Computed values

Crystal & Space group & Case & Method & Remark & Result \\
\hline
TaNbAl6 & Cmmm & neutral Nb-on-Ta antisite, 32-atom cell, from the pure elements & AM05 & doubtful: it includes the strain energy of another functional's geometry & formation energy -0.40 eV \\
TiMoSi2 & Pmn2_1, no. 31 & neutral Si_{Ti}, supercell size: 32 atoms & DFT-PBEsol & - & D(E) averaged from about 0.4 eV below to about 0.4 eV above EF 0.577 states/eV per atom \\
Zn8S5Se3 & P3m1, no. 156 & P_{S} (site 1 of 5), 6.67% P substitution & DFT-PBEsol & doubtful & total spin magnetic moment of the cell 0.162 Bohr magnetons; largest local magnetic moment (spin contribution) 0.020 Bohr magnetons \\
CaCl2 (calcium chloride) & Fm-3m, no. 225 & (110) surface plane, 11.7 Å thick layer & rev-vdW-DF2 & - & specific surface energy 0.43 J/m² \\